Relaxed structures from a DFT study of C on N's site at the perfect basal screw dislocation in AlN (P63mc)

They can include metastable forms and reference structures, such as a clean host or a free molecule. Learned potentials proposed many of the starting structures, and made any amorphous part.

The defect in the dipole's cell (Al288CN287, charge +3), relaxed in r2SCAN:
576
Lattice="16.2484 -14.9327 1.5532 16.1962 14.9327 -1.5536 0 0 12.4276" pbc="T T T"
N 22.729 7.175 -0.644
Al 10.141 7.758 -0.604
Al 22.729 5.297 -0.536
Al 20.936 7.779 -0.461
N 20.941 9.665 -0.451
Al 11.952 10.229 -0.468
Al 11.948 5.283 -0.376
N 11.937 7.183 -0.437
Al 15.543 7.763 -0.352
N 15.548 9.656 -0.369
Al 17.341 10.253 -0.359
N 15.551 4.68 -0.255
N 20.947 4.691 -0.317
Al 17.335 5.279 -0.258
N 17.341 7.17 -0.346
N 17.337 12.147 -0.301
Al 15.548 12.731 -0.29
N 22.656 2.16 -0.214
N 11.927 2.194 -0.144
N 17.312 2.177 -0.06
Al 15.517 2.783 -0.097
Al 20.911 2.804 -0.126
N 15.546 -0.305 0.148
Al 17.325 0.275 0.138
N 25.462 2.19 0.082
Al 29.112 2.785 0.057
Al 11.949 0.291 0.174
N 3.78 2.205 0.165
N 17.335 -2.791 0.311
Al 15.538 -2.203 0.281
N 20.946 -0.316 0.251
Al 22.701 0.308 0.342
N 11.955 -2.798 0.365
Al 20.939 -2.221 0.401
N 10.192 -0.305 0.361
Al 10.169 -2.189 0.508
Al 7.445 2.797 0.51
N 10.158 -5.27 0.618
Al 22.751 -4.697 0.619
N 22.742 -2.783 0.6
N 7.443 4.698 0.577
Al 25.48 5.307 0.555
N 26.393 -5.266 0.918
Al 6.538 -4.668 0.938
N 9.216 7.189 0.936
Al 23.648 7.759 0.887
N 6.526 -2.774 0.96
Al 26.425 -2.237 0.981
Al 23.868 2.848 0.951
N 23.701 4.71 0.985
Al 9.227 5.278 0.954
N 26.43 -0.33 1.079
N 20.036 7.174 1.12
Al 12.849 7.76 1.123
N 12.852 9.658 1.098
Al 20.035 10.258 1.119
N 28.2 -2.803 1.159
Al 4.737 -2.193 1.166
N 9.178 2.198 1.243
N 12.856 4.688 1.206
Al 20.032 5.301 1.214
N 14.644 7.173 1.203
Al 18.236 7.773 1.195
N 18.242 9.661 1.189
Al 14.65 10.241 1.183
N 14.645 12.138 1.249
Al 6.482 0.331 1.294
Al 28.222 0.257 1.306
N 18.258 4.669 1.311
Al 14.645 5.277 1.278
Al 18.237 12.74 1.26
N 4.722 -0.298 1.359
N 31.786 -0.303 1.389
Al 1.132 0.298 1.43
Al 12.836 2.792 1.395
N 14.627 2.19 1.473
N 20.03 2.165 1.489
Al 18.183 2.775 1.455
N 14.679 -12.75 1.6
N 28.232 2.154 1.592
Al 26.529 2.801 1.59
Al 18.251 -12.135 1.666
N 12.865 -0.303 1.744
N 18.252 -0.306 1.722
Al 14.639 0.288 1.681
N 18.26 -10.234 1.816
Al 14.676 -9.654 1.812
N 14.648 -2.792 1.85
Al 20.034 0.26 1.762
Al 4.687 2.812 1.762
N 12.88 -10.259 1.855
Al 20.05 -9.637 1.916
N 14.652 -7.762 1.897
Al 18.246 -7.169 1.922
N 18.247 -5.27 1.925
Al 14.649 -4.686 1.916
Al 12.855 -2.198 1.892
Al 18.225 -2.211 1.855
Al 9.219 0.282 1.905
N 6.439 2.185 1.928
N 20.047 -7.736 2.016
Al 12.863 -7.164 1.964
N 12.857 -5.278 1.994
Al 20.037 -4.7 1.995
N 20.028 -2.794 1.952
N 26.402 4.638 2.044
N 9.234 -2.782 2.105
Al 23.701 -2.271 2.117
N 23.686 -0.283 2.064
Al 6.507 5.278 2.118
N 9.251 -7.754 2.15
Al 23.672 -7.161 2.235
N 23.676 -5.227 2.215
Al 9.246 -4.677 2.193
N 7.453 -5.278 2.469
Al 25.489 -4.696 2.456
N 25.475 -2.767 2.517
Al 7.455 -2.181 2.501
N 22.733 7.122 2.478
Al 10.142 7.758 2.504
Al 25.485 0.111 2.604
N 10.161 4.696 2.556
Al 22.766 5.228 2.597
Al 20.946 7.77 2.65
Al 11.95 10.234 2.643
N 3.83 -2.784 2.721
Al 29.108 -2.218 2.741
N 7.498 -0.288 2.705
Al 11.949 5.283 2.73
N 11.937 7.183 2.67
N 15.547 9.657 2.739
N 20.947 9.657 2.655
Al 17.34 10.255 2.748
Al 10.153 2.805 2.784
N 15.554 4.68 2.85
N 20.958 4.666 2.808
Al 17.336 5.278 2.848
N 17.342 7.168 2.757
Al 15.543 7.763 2.754
N 17.335 12.147 2.806
Al 15.545 12.731 2.819
N 29.098 -0.32 2.863
N 2.03 -0.296 2.962
Al 3.813 0.314 2.959
Al 30.892 0.281 2.957
N 11.927 2.194 2.96
N 17.328 2.185 3.048
C 24.173 2.276 2.962
Al 15.521 2.784 3.01
Al 20.571 2.897 3.04
N 25.535 2.179 3.126
N 17.355 -12.737 3.194
Al 15.576 -12.149 3.183
Al 17.33 0.279 3.248
Al 29.111 2.784 3.183
N 15.567 -10.252 3.35
N 15.552 -0.302 3.252
Al 11.949 0.291 3.28
N 3.78 2.205 3.272
Al 17.359 -9.651 3.377
Al 11.997 -9.646 3.446
N 17.341 -2.789 3.419
Al 15.541 -2.202 3.389
N 20.945 -0.323 3.378
N 20.96 -10.218 3.469
N 11.954 -7.763 3.525
N 17.347 -7.756 3.465
Al 15.554 -7.169 3.453
N 15.55 -5.275 3.469
Al 17.341 -4.69 3.471
N 11.954 -2.799 3.471
Al 20.872 -2.263 3.52
N 10.192 -0.306 3.466
Al 20.959 -7.16 3.584
N 20.969 -5.237 3.575
Al 11.955 -4.686 3.556
Al 10.169 -2.19 3.614
Al 7.445 2.797 3.615
Al 10.165 -7.164 3.693
N 10.158 -5.278 3.731
Al 22.755 -4.663 3.744
N 22.748 -2.65 3.725
Al 22.76 -0.318 3.653
N 7.443 4.699 3.681
Al 25.459 5.253 3.68
N 22.754 -7.742 3.761
N 26.394 -5.265 4.026
Al 6.54 -4.667 4.043
N 9.216 7.189 4.043
Al 23.645 7.758 3.993
N 6.526 -2.775 4.067
Al 26.411 -2.226 4.124
Al 9.227 5.278 4.061
N 26.39 -0.303 4.205
N 23.667 4.578 4.185
N 20.033 7.179 4.223
Al 12.847 7.762 4.231
N 12.848 9.66 4.206
Al 20.034 10.258 4.223
N 28.189 -2.796 4.27
Al 4.737 -2.192 4.273
N 9.179 2.197 4.348
N 12.856 4.688 4.311
N 14.642 7.174 4.308
Al 18.23 7.775 4.299
N 18.241 9.662 4.294
Al 14.646 10.243 4.291
Al 6.483 0.333 4.4
Al 28.197 0.261 4.42
N 18.251 4.672 4.414
Al 14.644 5.277 4.383
Al 20.02 5.319 4.377
N 14.639 12.14 4.357
Al 18.236 12.74 4.366
N 4.723 -0.298 4.466
N 31.783 -0.304 4.5
Al 1.129 0.297 4.539
Al 12.836 2.792 4.5
N 14.627 2.19 4.576
N 19.986 2.169 4.615
Al 18.161 2.781 4.61
N 14.677 -12.753 4.718
N 28.188 2.161 4.704
Al 18.25 -12.136 4.776
N 12.864 -0.304 4.848
N 18.24 -0.31 4.83
Al 14.639 0.288 4.787
Al 26.483 2.804 4.849
N 18.259 -10.235 4.924
Al 14.68 -9.655 4.921
Al 20.015 0.263 4.891
Al 23.74 2.741 4.912
Al 4.687 2.812 4.869
N 12.885 -10.262 4.967
Al 20.05 -9.638 5.021
N 14.654 -7.763 5.004
Al 18.245 -7.172 5.029
N 18.245 -5.275 5.032
Al 14.649 -4.687 5.023
N 14.648 -2.793 4.955
Al 12.854 -2.199 4.998
Al 18.222 -2.215 4.976
Al 9.219 0.282 5.011
N 6.439 2.185 5.034
N 20.047 -7.738 5.116
Al 12.865 -7.164 5.072
N 12.858 -5.279 5.1
Al 20.034 -4.708 5.123
N 20.024 -2.806 5.082
N 9.234 -2.781 5.212
N 23.716 -0.379 5.242
N 26.407 4.656 5.162
Al 6.508 5.274 5.224
N 9.235 -7.796 5.257
Al 23.67 -7.165 5.339
N 23.675 -5.233 5.313
Al 9.245 -4.674 5.299
Al 23.709 -2.283 5.379
N 7.454 -5.282 5.571
Al 25.491 -4.707 5.573
N 25.489 -2.797 5.646
Al 7.455 -2.179 5.607
N 22.725 7.15 5.581
Al 10.141 7.754 5.617
N 10.162 4.692 5.661
Al 22.701 5.277 5.727
N 3.83 -2.785 5.826
N 7.499 -0.287 5.811
Al 25.45 0.243 5.778
Al 11.949 5.282 5.836
N 11.938 7.18 5.776
Al 20.933 7.779 5.762
N 15.546 9.658 5.845
N 20.943 9.663 5.762
Al 11.944 10.237 5.752
Al 29.101 -2.212 5.853
Al 10.154 2.803 5.89
N 20.923 4.676 5.913
N 17.338 7.171 5.861
Al 15.54 7.765 5.861
Al 17.339 10.254 5.855
N 17.334 12.147 5.912
Al 15.544 12.733 5.925
N 29.085 -0.311 5.971
N 15.546 4.68 5.955
Al 17.328 5.282 5.961
N 2.031 -0.296 6.068
Al 3.813 0.314 6.065
Al 30.882 0.282 6.065
N 11.928 2.193 6.066
Al 15.508 2.784 6.122
N 22.559 2.11 6.205
N 17.299 2.179 6.165
N 25.283 2.186 6.158
Al 20.841 2.791 6.166
N 17.351 -12.738 6.303
Al 15.571 -12.149 6.297
Al 29.087 2.787 6.3
N 15.542 -0.307 6.359
Al 11.95 0.291 6.386
Al 17.319 0.277 6.361
N 3.78 2.204 6.379
N 15.567 -10.253 6.46
Al 17.359 -9.653 6.486
N 17.334 -2.796 6.529
Al 15.537 -2.204 6.497
N 20.919 -0.345 6.477
N 20.959 -10.218 6.575
Al 11.998 -9.641 6.551
N 11.952 -7.76 6.629
N 17.347 -7.758 6.573
Al 15.554 -7.17 6.561
N 15.548 -5.277 6.576
Al 17.339 -4.693 6.58
N 11.954 -2.801 6.577
Al 20.927 -2.242 6.645
N 10.192 -0.305 6.572
Al 20.954 -7.177 6.694
N 20.956 -5.274 6.685
Al 11.953 -4.689 6.662
Al 10.17 -2.189 6.72
Al 22.678 0.243 6.65
Al 7.446 2.795 6.722
Al 10.159 -7.173 6.796
N 10.156 -5.284 6.832
N 7.443 4.694 6.788
Al 25.439 5.274 6.787
N 22.755 -7.749 6.866
Al 22.747 -4.71 6.868
N 22.731 -2.805 6.864
N 26.393 -5.274 7.14
Al 6.538 -4.666 7.148
Al 23.643 7.772 7.101
N 6.526 -2.774 7.171
Al 26.404 -2.202 7.24
Al 9.23 5.27 7.169
N 9.22 7.174 7.153
N 26.39 -0.284 7.331
N 23.659 4.628 7.257
N 20.026 7.176 7.33
Al 12.847 7.762 7.336
N 12.849 9.659 7.311
Al 20.031 10.259 7.332
N 28.183 -2.792 7.381
Al 4.737 -2.193 7.379
N 12.854 4.687 7.419
N 14.642 7.174 7.415
Al 18.229 7.772 7.408
N 18.239 9.661 7.401
Al 14.646 10.245 7.397
Al 6.483 0.331 7.508
Al 28.18 0.276 7.533
N 9.18 2.196 7.455
N 18.228 4.68 7.523
Al 14.642 5.278 7.492
Al 20.007 5.294 7.462
N 14.64 12.142 7.463
Al 18.236 12.74 7.472
N 4.723 -0.298 7.572
N 31.783 -0.303 7.602
Al 1.129 0.297 7.644
Al 12.832 2.791 7.609
Al 23.557 2.754 7.64
N 14.62 2.189 7.688
N 19.947 2.169 7.715
Al 18.177 2.784 7.703
N 14.658 -12.751 7.827
N 28.117 2.182 7.805
Al 18.25 -12.137 7.883
N 18.223 -0.318 7.937
Al 14.636 0.287 7.896
Al 26.37 2.817 7.934
N 18.258 -10.238 8.032
Al 14.676 -9.655 8.029
N 12.861 -0.305 7.956
Al 19.994 0.272 7.983
Al 4.688 2.809 7.976
N 12.881 -10.259 8.074
Al 20.049 -9.644 8.131
N 14.651 -7.763 8.111
Al 18.247 -7.173 8.137
N 18.245 -5.276 8.14
Al 14.648 -4.687 8.13
N 14.646 -2.794 8.063
Al 12.853 -2.2 8.105
Al 18.227 -2.217 8.08
Al 9.219 0.281 8.117
N 6.44 2.184 8.142
N 20.044 -7.748 8.228
Al 12.862 -7.164 8.179
N 12.856 -5.279 8.207
Al 20.037 -4.704 8.226
N 20.024 -2.806 8.187
N 9.235 -2.78 8.317
N 23.687 -0.304 8.256
N 26.386 4.669 8.263
Al 6.507 5.268 8.333
N 9.231 -7.777 8.362
N 23.681 -5.272 8.429
Al 9.246 -4.673 8.403
Al 23.668 -2.217 8.419
Al 23.675 -7.182 8.452
N 7.453 -5.271 8.677
Al 25.476 -4.693 8.674
N 25.46 -2.777 8.746
Al 7.455 -2.181 8.714
N 22.724 7.162 8.682
Al 10.141 7.756 8.719
N 10.163 4.688 8.771
Al 22.709 5.284 8.813
N 3.829 -2.784 8.932
N 7.499 -0.288 8.918
Al 25.434 0.255 8.898
Al 11.949 5.281 8.944
N 11.938 7.18 8.883
Al 20.93 7.776 8.864
N 20.941 9.664 8.869
Al 11.945 10.236 8.855
Al 29.102 -2.206 8.956
Al 10.153 2.801 8.999
N 20.926 4.681 9.007
N 17.336 7.173 8.972
Al 15.54 7.764 8.968
N 15.546 9.658 8.951
Al 17.339 10.253 8.962
N 17.336 12.147 9.018
Al 15.548 12.733 9.029
N 29.094 -0.304 9.07
N 15.542 4.681 9.064
Al 17.326 5.281 9.067
N 2.032 -0.296 9.173
Al 3.814 0.313 9.172
Al 30.886 0.286 9.167
N 22.579 2.137 9.174
N 11.926 2.192 9.175
Al 15.513 2.784 9.228
Al 20.84 2.787 9.228
N 17.3 2.182 9.271
N 17.348 -12.738 9.409
Al 15.568 -12.146 9.4
N 25.328 2.195 9.403
Al 29.072 2.789 9.39
N 15.54 -0.306 9.468
Al 11.949 0.29 9.494
Al 17.317 0.282 9.464
N 3.78 2.204 9.486
N 15.566 -10.251 9.565
Al 17.358 -9.652 9.593
N 17.333 -2.796 9.636
Al 15.538 -2.204 9.603
N 20.92 -0.33 9.576
N 20.959 -10.224 9.683
Al 11.982 -9.645 9.655
N 11.949 -7.76 9.735
N 17.346 -7.757 9.68
Al 15.553 -7.17 9.667
N 15.548 -5.277 9.683
Al 17.339 -4.692 9.686
N 11.954 -2.799 9.685
Al 20.931 -2.229 9.738
N 10.192 -0.305 9.68
Al 22.678 0.277 9.694
Al 20.957 -7.176 9.799
N 20.961 -5.272 9.79
Al 11.953 -4.687 9.768
Al 10.169 -2.188 9.827
Al 7.446 2.795 9.832
Al 10.159 -7.164 9.9
N 10.156 -5.276 9.938
N 22.737 -2.783 9.946
N 7.444 4.694 9.899
Al 25.446 5.287 9.884
N 22.753 -7.761 9.977
Al 22.753 -4.695 9.956
N 26.393 -5.271 10.24
Al 23.645 7.779 10.202
Al 6.536 -4.663 10.256
N 6.525 -2.771 10.279
Al 26.404 -2.208 10.329
N 23.671 4.665 10.339
Al 9.23 5.272 10.276
N 9.221 7.177 10.258
N 26.414 -0.301 10.428
N 20.029 7.176 10.438
Al 12.848 7.76 10.442
N 12.852 9.656 10.415
Al 20.032 10.259 10.439
N 28.187 -2.795 10.484
Al 4.736 -2.192 10.486
Al 23.648 2.779 10.503
N 12.854 4.688 10.528
N 14.643 7.173 10.524
Al 18.232 7.771 10.515
N 18.24 9.661 10.509
Al 14.649 10.242 10.503
Al 6.483 0.331 10.615
Al 28.198 0.274 10.633
N 9.179 2.196 10.564
N 18.237 4.68 10.63
Al 14.643 5.277 10.6
Al 20.017 5.292 10.554
N 14.648 12.139 10.568
Al 18.237 12.741 10.58
N 4.722 -0.298 10.679
N 31.788 -0.302 10.704
Al 1.132 0.298 10.748
Al 12.833 2.792 10.716
N 14.621 2.19 10.796
N 19.977 2.179 10.822
Al 18.196 2.784 10.796
N 14.651 -12.746 10.924
N 28.161 2.176 10.916
Al 18.252 -12.136 10.987
N 18.233 -0.314 11.041
Al 14.636 0.288 11.003
Al 26.419 2.818 10.998
N 18.259 -10.237 11.138
Al 14.672 -9.654 11.132
N 12.862 -0.304 11.065
Al 20.005 0.282 11.079
Al 4.688 2.812 11.083
N 12.876 -10.256 11.175
Al 20.049 -9.642 11.236
N 14.651 -7.762 11.217
Al 18.247 -7.17 11.243
N 18.247 -5.273 11.246
Al 14.648 -4.687 11.236
N 14.646 -2.793 11.17
Al 12.853 -2.198 11.212
Al 18.232 -2.214 11.179
Al 9.219 0.28 11.226
N 6.44 2.184 11.25
N 20.045 -7.746 11.335
Al 12.862 -7.163 11.283
N 12.856 -5.277 11.313
Al 20.039 -4.698 11.324
N 20.03 -2.798 11.288
N 23.713 -0.295 11.344
N 9.235 -2.776 11.424
N 26.398 4.678 11.363
Al 6.509 5.275 11.441
N 9.236 -7.763 11.469
N 23.68 -5.27 11.528
Al 9.247 -4.67 11.51
Al 23.677 -2.208 11.489
Al 23.674 -7.18 11.553
N 7.454 -5.264 11.784
Al 25.476 -4.697 11.772
N 25.461 -2.784 11.844
Al 7.454 -2.181 11.822
N 10.162 4.693 11.879
N 3.829 -2.783 12.04
N 7.498 -0.288 12.026
Al 25.471 0.261 11.965
Al 29.112 -2.214 12.055
Al 10.153 2.803 12.107
N 29.108 -0.314 12.172
N 2.031 -0.295 12.281
Al 3.814 0.314 12.279
Al 30.898 0.283 12.272
N 17.352 -12.737 12.511
Al 15.572 -12.145 12.497
N 15.565 -10.25 12.669
Al 17.358 -9.65 12.697
N 20.961 -10.218 12.791
Al 11.989 -9.641 12.759
N 11.954 -7.756 12.843
N 17.347 -7.755 12.787
Al 15.553 -7.169 12.773
N 15.549 -5.275 12.789
Al 17.34 -4.69 12.79
Al 20.956 -7.173 12.903
N 20.961 -5.267 12.893
Al 11.955 -4.685 12.876
Al 10.165 -7.156 13.004
N 22.756 -7.747 13.087
